Simulation summary

| formula | space group | system | functional | remark | result | lab value |
|---|---|---|---|---|---|---|
| Al3O3N | No. 166 | - | r²SCAN | - | density 3.74 g/cm³; energy above competing phases 57 meV/atom; cohesive energy 6.21 eV/atom | Al3O3N (cubic, Fd-3m): density 3.78 g/cm³ (calculated from lattice parameter) |
| FeAl | P4/mmm | (110) surface | r²SCAN | - | surface energy 1.80 J/m2 | - |
| CaBe2Ge2-type LaNi2As2 | - | - | r²SCAN | - | formation energy -0.93 eV/atom | - |
| chalcopyrite cadmium tin phosphide | - | - | AFQMC on cohesion (with the RPA's size correction) | - | cohesive energy by AFQMC 3.056 eV per atom; share of the cohesive energy that comes from correlation 54 % | - |
| Ca2BiInO6 | No. 146 | - | AFQMC on cohesion (with the RPA's size correction) | - | cohesive energy by AFQMC 4.67 eV per atom; share of the cohesive energy that comes from correlation 46 % | - |
| PtCrSbO6 | No. 102 | - | r2SCAN+U | - | bulk modulus 236 GPa | - |
| Sc3Au4Zn2 | Amm2 | (111) surface | r²SCAN | - | surface energy 1.27 J/m2 | - |
| LiMgH3 | R3c | - | HSE06 | - | computed least direct gap 5.45 eV | - |
| ZnBe2Te3 | Cc | - | HSE06 | - | computed least direct gap 3.11 eV | - |
| Ca4MnO5 | No. 87 | - | HSE06 | - | computed band gap 4.39 eV | - |
| HfVTc | No. 74 | - | r²SCAN | - | bulk modulus 204 GPa | - |
| BaMgO2 | No. 152 | (11-22) facet | r²SCAN | - | surface energy 1.07 J/m2 | - |
| CoGa2 | No. 140 | - | r2SCAN+rVV10 | the magnetic order is undecided | magnetic moment 0.36 μB/atom | - |
| CaGd2O4 | No. 227 | - | r²SCAN | - | shear modulus 46 GPa; Young's modulus 122 GPa | - |
| La3NiSn2 | Pnma | - | r²SCAN | - | bulk modulus 53 GPa | - |
| MoMn2P12 | No. 15 | (310) facet, without spin polarization | r²SCAN | - | surface energy 1.50 J/m2 | - |
| Rh2Zn5 | R-3m | - | r²SCAN | the crystal is unstable | energy to give off solid Zn -0.04 eV per Zn atom | - |
| Nb4O5 | No. 65 | - | r²SCAN | - | formation energy -2.39 eV/atom | - |
| Tc3Ru | No. 194 | - | r²SCAN | - | formation energy -0.05 eV/atom | - |
| tellurium hexafluoride (TeF6) | No. 148 | - | r2SCAN+rVV10 | - | formation energy -2.22 eV/atom | - |
| TiZn2 Laves phase | - | (10-13) facet | PBEsol | - | surface energy 1.82 J/m2 | - |
| Ce3Si2 | No. 127 | - | r²SCAN | - | formation energy -0.64 eV/atom | - |
| CuMn2Ti3(PO4)6 | No. 1 | (-111) facet | r²SCAN | - | surface energy 0.63 J/m2 | - |
| HfFeAl | No. 63 | - | r²SCAN | - | shear modulus 91 GPa; Young's modulus 221 GPa | - |